Q: What does PET-MAD-S 1.6 (machine-learned potential) give for Al₄In₃CdSc₄Ag₄ (Immm, #71)?
A: The Voigt–Reuss–Hill shear modulus is 38.94 GPa, the polycrystalline Young's modulus (Hill) is 99.69 GPa, the highest zone-center phonon frequency of the computed cell is 277.9 cm⁻¹, the enthalpy of mixing ΔH_mix from the Pmmm end members AgScInAl and AgScCdAl is 0.011 meV atom⁻¹, the VRH Poisson's ratio is 0.280 and the longitudinal sound velocity v_l (polycrystalline) is 4.494 km/s.

Q: What does EAM (force field) give for Au₃Pt₄ (R-3m, #166)?
A: The Voigt–Reuss–Hill shear modulus is 35.12 GPa, the polycrystalline Young's modulus (Hill) is 99.46 GPa, the C11 is 290.2 GPa, the C12 is 192.8 GPa, the C13 is 157.2 GPa and the C33 is 217.9 GPa.

Task: estimate the PET-OMAD-S (machine-learned potential) result for Hf₃GeCN (P-3m1, #164).
Answer: Voigt–Reuss–Hill shear modulus 99.34 GPa, polycrystalline Young's modulus (Hill) 250.9 GPa, C11 293.2 GPa, C12 102.6 GPa, C13 128.5 GPa and C33 280.7 GPa

Task: estimate the PET-MAD-S 1.6 (machine-learned potential) result for ZnBeTe₂ (Pmn2₁, #31).
Answer: Voigt–Reuss–Hill shear modulus 30.92 GPa, polycrystalline Young's modulus (Hill) 76.91 GPa, VRH Poisson's ratio 0.244, longitudinal sound velocity v_l (polycrystalline) 4.123 km/s, transverse elastic wave velocity in the polycrystal 2.400 km/s and Debye temperature Θ_D from the average sound velocity 269.4 K

Q: What does MACE-MPA-0 (machine-learned potential) give for Sn₂Sc₆N (Fm-3m, #225)?
A: The Voigt–Reuss–Hill shear modulus is 39.15 GPa, the polycrystalline Young's modulus (Hill) is 101.5 GPa, the C11 is 114.0 GPa, the C12 is 67.98 GPa, the C44 is 55.89 GPa and the VRH Poisson's ratio is 0.297.

Q: What does PET-OMat-S (machine-learned potential) give for CoB (Pnma, #62)?
A: The Voigt–Reuss–Hill shear modulus is 151.7 GPa, the polycrystalline Young's modulus (Hill) is 388.4 GPa, the VRH Poisson's ratio is 0.280, the longitudinal sound velocity v_l (polycrystalline) is 8.161 km/s, the transverse elastic wave velocity in the polycrystal is 4.512 km/s and the Debye temperature Θ_D from the average sound velocity is 755.7 K.
In experiments on CoB (Pnma), the Debye temperature is 696 K (calorimetric, low-temperature specific heat).

Q: What does r2SCAN+D3(BJ) give for KH (Fm-3m, #225)?
A: The Voigt–Reuss–Hill shear modulus is 11.74 GPa, the polycrystalline Young's modulus (Hill) is 28.15 GPa, the C11 is 36.05 GPa, the C12 is 5.33 GPa, the C44 is 9.80 GPa and the VRH Poisson's ratio is 0.199.

Task: estimate the PET-OMat-S (machine-learned potential) result for Al₅B₂N₇ (R3m, #160).
Answer: Voigt–Reuss–Hill shear modulus 101.7 GPa, polycrystalline Young's modulus (Hill) 263.7 GPa, C11 331.1 GPa, C12 197.7 GPa, C13 84.39 GPa and C33 553.2 GPa

Task: estimate the PET-MAD-S 1.6 (machine-learned potential) result for TaNbAs2 (Pc).
Answer: Voigt–Reuss–Hill shear modulus 91.22 GPa, polycrystalline Young's modulus (Hill) 229.3 GPa, highest zone-center phonon frequency of the computed cell 276.4 cm⁻¹, VRH Poisson's ratio 0.257, longitudinal sound velocity v_l (polycrystalline) 5.263 km/s and transverse elastic wave velocity in the polycrystal 3.011 km/s

Task: estimate the MACE-MPA-0 (machine-learned potential) result for Co2AgCu2 (P3m1).
Answer: Voigt–Reuss–Hill shear modulus 45.03 GPa, polycrystalline Young's modulus (Hill) 121.3 GPa, C11 227.6 GPa, C12 122.6 GPa, C13 71.43 GPa and C33 212.2 GPa

Q: What does DFT (PBEsol) give for Y₄CTe₂ (C2/m, #12)?
A: The Voigt–Reuss–Hill shear modulus is 45.40 GPa, the polycrystalline Young's modulus (Hill) is 112.1 GPa, the VRH Poisson's ratio is 0.235, the longitudinal sound velocity v_l (polycrystalline) is 4.609 km/s, the transverse elastic wave velocity in the polycrystal is 2.714 km/s and the Debye temperature Θ_D from the average sound velocity is 310.6 K.

Q: What does SevenNet-0 (machine-learned potential) give for Sc4PtNi2Au (R-3m)?
A: The Voigt–Reuss–Hill shear modulus is 13.34 GPa, the polycrystalline Young's modulus (Hill) is 38.53 GPa, the C11 is 140.3 GPa, the C12 is 107.9 GPa, the C13 is 100.6 GPa and the C33 is 145.3 GPa.

Task: estimate the PET-OMat-S (machine-learned potential) result for Al₃NiNb₂ (P6₃/mmc, #194).
Answer: Voigt–Reuss–Hill shear modulus 107.5 GPa, polycrystalline Young's modulus (Hill) 260.9 GPa, C11 293.0 GPa, C12 61.97 GPa, C13 91.50 GPa and C33 290.3 GPa

Q: What does MACE-MPA-0+D3(BJ) (machine-learned potential) give for Na2ZnSnS4 (I-42m)?
A: The Voigt–Reuss–Hill shear modulus is 6.01 GPa, the polycrystalline Young's modulus (Hill) is 17.19 GPa, the C11 is 43.84 GPa, the C12 is 40.85 GPa, the C13 is 32.81 GPa and the C33 is 65.37 GPa.

Task: estimate the PET-OMAD-S (machine-learned potential) result for ordered Cd₀.₂Zn₀.₈Se₀.₄Te₀.₆ (Cm, #8).
Answer: Voigt–Reuss–Hill shear modulus 22.10 GPa, polycrystalline Young's modulus (Hill) 57.89 GPa, VRH Poisson's ratio 0.310, longitudinal sound velocity v_l (polycrystalline) 3.763 km/s, transverse elastic wave velocity in the polycrystal 1.974 km/s and Debye temperature Θ_D from the average sound velocity 219.7 K

Q: What does SevenNet-0 (machine-learned potential) give for Ir₂VSe₆ (C2/m, #12)?
A: The Voigt–Reuss–Hill shear modulus is 29.33 GPa, the polycrystalline Young's modulus (Hill) is 78.58 GPa, the highest zone-center phonon frequency of the computed cell is 238.9 cm⁻¹, the VRH Poisson's ratio is 0.340, the longitudinal sound velocity v_l (polycrystalline) is 3.768 km/s and the transverse elastic wave velocity in the polycrystal is 1.858 km/s.

Q: What does PET-MAD-S 1.6+D3(BJ) (machine-learned potential) give for ordered AgAlTe₀.₅Se₁.₅ (C2, #5)?
A: The Voigt–Reuss–Hill shear modulus is 16.44 GPa, the polycrystalline Young's modulus (Hill) is 44.77 GPa, the highest zone-center phonon frequency of the computed cell is 353.3 cm⁻¹, the enthalpy of mixing ΔH_mix from the I-42d end members AgAlTe₂ and AgAlSe₂ is 9.071 meV atom⁻¹, the VRH Poisson's ratio is 0.362 and the longitudinal sound velocity v_l (polycrystalline) is 3.838 km/s.

Q: What does PET-OMat-S+D3(BJ) (machine-learned potential) give for ordered GaTe₀.₅Se₀.₅ (P3m1, #156)?
A: The Voigt–Reuss–Hill shear modulus is 17.36 GPa, the polycrystalline Young's modulus (Hill) is 43.34 GPa, the C11 is 77.90 GPa, the C12 is 22.53 GPa, the C13 is 11.55 GPa and the C33 is 34.68 GPa.

Q: What does PET-OMAD-S (machine-learned potential) give for Al₃Ti₂Hf₄C₃ (C2/c, #15)?
A: The Voigt–Reuss–Hill shear modulus is 88.57 GPa, the polycrystalline Young's modulus (Hill) is 215.6 GPa and the VRH Poisson's ratio is 0.217.

Task: estimate the PET-MAD-S 1.6 (machine-learned potential) result for ordered ZrMo₀.₂₅W₀.₇₅Si (C2/m, #12).
Answer: Voigt–Reuss–Hill shear modulus 74.45 GPa, polycrystalline Young's modulus (Hill) 195.8 GPa, highest zone-center phonon frequency of the computed cell 364.7 cm⁻¹, VRH Poisson's ratio 0.315, longitudinal sound velocity v_l (polycrystalline) 5.507 km/s and transverse elastic wave velocity in the polycrystal 2.863 km/s

Q: What does DFT (PBEsol) give for Ba₄S₃O (P-43m, #215)?
A: The Voigt–Reuss–Hill shear modulus is 4.29 GPa, the polycrystalline Young's modulus (Hill) is 12.38 GPa, the highest zone-center phonon frequency of the computed cell is 282.2 cm⁻¹, the enthalpy of mixing ΔH_mix from the F-43m end members BaO and BaS is 24.82 meV atom⁻¹, the VRH Poisson's ratio is 0.441 and the longitudinal sound velocity v_l (polycrystalline) is 3.308 km/s.

Task: estimate the PET-MAD-S 1.6 (machine-learned potential) result for GaScY (P4/nmm, #129).
Answer: Voigt–Reuss–Hill shear modulus 37.83 GPa, polycrystalline Young's modulus (Hill) 96.02 GPa, C11 109.4 GPa, C12 49.76 GPa, C13 49.34 GPa and C33 107.6 GPa

Q: What does DFT (PBEsol) give for ordered ZnGeSb₀.₅As₁.₅ (C2, #5)?
A: The Voigt–Reuss–Hill shear modulus is 35.63 GPa, the polycrystalline Young's modulus (Hill) is 89.99 GPa, the highest zone-center phonon frequency of the computed cell is 259.8 cm⁻¹, the enthalpy of mixing ΔH_mix from the I-42d end members ZnGeAs₂ and ZnGeSb₂ is 14.15 meV atom⁻¹, the VRH Poisson's ratio is 0.263 and the longitudinal sound velocity v_l (polycrystalline) is 4.515 km/s.

Q: What does PET-OMat-S (machine-learned potential) give for ZrRb₂Sb₂ (Ibam, #72)?
A: The Voigt–Reuss–Hill shear modulus is 5.71 GPa, the polycrystalline Young's modulus (Hill) is 15.18 GPa, the highest zone-center phonon frequency of the computed cell is 234.2 cm⁻¹, the VRH Poisson's ratio is 0.330, the longitudinal sound velocity v_l (polycrystalline) is 2.449 km/s and the transverse elastic wave velocity in the polycrystal is 1.234 km/s.